Within DFT (r2SCAN), Fe5CoPd2N2 (space group I4/mmm) is found to have a bulk modulus B of 203 GPa. Within r2SCAN+U+rVV10, NaMnVO4 (space group Pnma) is found to have a bulk modulus B of 91 GPa. MgNiMnO4 (space group Cmmm) was studied in r2SCAN+U, where its bulk modulus B equals 144 GPa. HfMnGe (space group Pnma) was studied in DFT (r2SCAN), where its net magnetic moment μ equals 0.00 μ_B/atom. Sn2O (space group P-1) was studied in r2SCAN+rVV10, where its E_form equals -0.84 eV per atom. Cd2AlAsS2 (space group R3m) was studied in hybrid DFT (HSE06), where its calculated direct gap Eg^dir equals 2.02 eV. CoCr3Te6 (space group P-31c) was studied in DFT (r2SCAN), where its calculated Eg equals 0.00 eV. MnFe5Ge2 (space group I4/mmm) was studied in DFT (r2SCAN), where its net magnetic moment μ equals 1.86 μ_B/atom. AlSnAsO4 (space group P-1) was studied in r2SCAN+rVV10, where its net magnetic moment μ equals 0.00 μ_B/atom. Within r2SCANh, Cs8In6Si7O26 (space group P1) is found to have a calculated Eg of 2.97 eV. Within DFT (r2SCAN), LiNdBe2F8 (space group P21) is found to have an E_form of -3.71 eV per atom. BeB3N4 (space group P-43m) was studied in DFT (r2SCAN), where its bulk modulus B equals 333 GPa. ZnSiSb2 (space group R3m) was studied in r2SCAN+D4, where its net magnetic moment μ equals 0.00 μ_B/atom. Within r2SCAN+U, CoRh3O6 (space group I41/amd) (remark: the magnetic order is undecided) is found to have a net magnetic moment μ of 0.00 μ_B/atom. Within DFT (r2SCAN), EuYBiAuO6 (space group P1) is found to have an E_form of -2.15 eV per atom. Within r2SCAN+rVV10, RuIrO4 (space group Cmmm) is found to have an average volume per atom of 10.4 A^3/atom. Gd2NiO4 (space group I4/mmm) was studied in r2SCAN+U, where its E_form equals -2.93 eV per atom. Within r2SCAN+U, ZrV2O6 (space group Pbca) (remark: the magnetic order is undecided) is found to have a maximum magnetic moment on an individual atom of 0.84 μ_B, a magnetization of 0.25 T and an E(lowest non-FM order) − E(FM) of 0.0 meV per magnetic atom. Ta2MoN5 (space group C2) (spin-restricted) was studied in DFT (r2SCAN), where its calculated Eg equals 0.40 eV. MgIn2Se4 (space group I-4) (light: 520, lifetime: 1, gap: HSE06, bands: semilocal) was studied in a photovoltaic cell's simulation (drift-diffusion, with HSE06's gap and AMSET on r2SCAN's bands), where its ηPV (520 nm laser illumination) equals 58.8 %, its PV cell open circuit voltage under laser light (λ = 520 nm) equals 1.76 V, its Isc per watt of incident laser power at 520 nm equals 388 mA/W and its fill factor (FF) under a 520 nm laser equals 86 %. Within hybrid DFT (HSE06), CeMnFeB6 (space group Imm2) is found to have a calculated Eg of 0.00 eV. MgSc2O4 (space group P-1) was studied in r2SCAN+U, where its calculated direct gap Eg^dir equals 4.68 eV. Sr(CF4)6(PF6)2 (space group R-3) was studied in G₀W₀@r2SCAN (with r2SCAN's spin-orbit coupling added), where its calculated minimum direct band gap (G0W0+SOC) equals 13.85 eV and its smallest vertical gap minus band gap by single-shot GW including spin-orbit effects equals 0.00 eV. CuO (space group C2/c) was studied in hybrid DFT (HSE06), where its calculated Eg equals 3.25 eV. Na3FeN2 (space group Ia-3) was studied in DFT (r2SCAN), where its maximum magnetic moment on an individual atom equals 3.37 μ_B, its magnetization equals 0.00 T and its E(lowest non-FM order) − E(FM) equals -452 meV per magnetic atom. Within DFT (r2SCAN), ZnRh2O5 (space group Pmn21) (remark: the magnetic order is undecided) is found to have a net magnetic moment μ of 0.04 μ_B/atom. Rb2CuS2 (space group Immm) was studied in r2SCAN+rVV10, where its maximum magnetic moment on an individual atom equals 0.34 μ_B, its magnetization equals 0.00 T and its E(lowest non-FM order) − E(FM) equals -42 meV per magnetic atom. Within DFT (r2SCAN), Ru2SiO6 (space group P21) is found to have an E_form of -1.75 eV per atom. Experiment gives FeAl3 (C2/m) a formation enthalpy of -25 kcal/mol (298 K). FeAl3 (space group P63/mmc) was studied in the learned potential PET-OMATPES, at its own relaxed structure and not DFT's, where its V0 (MLIP-relaxed structure) equals 13.85 A^3/atom, its MLFF-predicted E_form after MLFF relaxation equals -0.206 eV per atom and its machine-learned force field energy above the hull of competing phases at MLFF-optimised geometries equals 24 meV/atom. Within DFT (r2SCAN), CdBe2O3 (space group Pca21) is found to have a density ρ of 5.50 g/cm³, a decomposition energy (negative if stable) of 44 meV/atom and a crystal binding energy relative to isolated atoms of 5.23 eV per atom. Within r2SCAN+U, LiAlMo4O8 (space group P63mc) is found to have an average volume per atom of 11.3 A^3/atom. SrAl3B (space group Cmmm) was studied in DFT (r2SCAN), where its E_form equals -0.29 eV per atom.